DFT results

Within GFN1-xTB (tight binding), ordered Sn0.375Ge0.625 (space group Cm) is found to have a lowest zone-center optical phonon frequency (negative if imaginary) of 32.96 cm⁻¹.
Within HLE16, Ba2In2O5 (space group I-42m) is found to have a ⟨ε∞⟩ of 3.586, a directionally averaged long-wavelength refractive index of 1.894 and a birefringence (ne − no) of -0.033.
Within GFN1-xTB (tight binding), Al5NP4 (space group Imm2) is found to have a Debye temperature (elastic) of 495.6 K.
Within r2SCAN+D3(BJ), TiZr3SeTe7 (space group Pm) (remark: without LO-TO splitting) is found to have a highest-frequency Γ mode without LO–TO splitting of 249 cm⁻¹.
Within r²SCAN, HfO2 (space group C2/m) (remark: doubtful: two programs disagree under PBEsol) is found to have a lattice constant a of 6.068 Å and a length of lattice vector b of 8.866 Å.
Within MS0, HfN2TiZr (space group R3m) is found to have a cell volume per atom of 13 Å³/atom.
GaNi4Y (space group Cmmm) was studied in r²SCAN, where its computed energy gap equals 0.0 eV.
Within HSE, AlAu2Zn (space group P4/mmm) is found to have a Debye temperature (elastic) of 181.8 K.